Compound  Space group  System  Method  Remark  Isotropic ²⁹Si hyperfine coupling a [MHz]  Axial ²⁹Si hyperfine coupling b (A∥ = a + 2b) [MHz]
diamond cubic Si  Fd-3m  Ge on Si's site next to interstitial H, charge 0, spin 1/2, about C3v symmetry, nucleus: Si with 4 Si at 2.34 to 2.36 Å, 5.66 Å from the atom with the most spin, mean of 3 alike  r2SCAN on HSE06 geometries  this charge is never the stable one; probably depends on the cell's size; the isotropic part lacks core polarization  -28.9  -1.01
4H-SiC  -  F_i–F_C, 4H polytype, charge +1, spin 1/2, on the quasi-cubic site of C, about C1 symmetry, nucleus: Si with 1 F at 1.82 Å and 3 C at 1.83 to 1.86 Å, with the most spin  PBEsol on HSE06 geometries  probably depends on the cell's size; the isotropic part lacks core polarization  -34.1  -16.1
β-Si3N4  P63/m  interstitial C, charge +3, spin 1/2, about Cs symmetry, nucleus: Si with 4 N at 1.67 to 1.89 Å and 1 C at 2.18 Å, 2.18 Å from the atom with the most spin, mean of 2 alike  PBEsol on HSE06 geometries  the isotropic part lacks core polarization  -13.1  -0.63